First-principles data

When the (110) face of Au₂GaZr (Fm3̄m) (film thickness 7.0 Å) is calculated with HISS (remark: doubtful: it includes the strain energy of another functional's geometry), the surface energy is 1.34 J m⁻².
We ran r²SCAN+SOC on the (100) face of SbScY (P4/nmm) (film thickness 4.3 Å) and found that its theoretical bandgap energy is 0.00 eV.
We ran HSE on a (112̄0)-oriented film of Cu₂MgSe₂ (slab thickness of about 8 Å, surface indexed in the ordered cell) and found that its E_vac − E_VBM is 5.38 eV.
We ran GGA-PBEsol on a (110)-oriented film of Pt₂SrZr (slab thickness of about 10 Å, surface indexed in the ordered cell) and found that its electronic density of states near the Fermi level (within about 0.2 eV) is 0.612 states/eV per atom.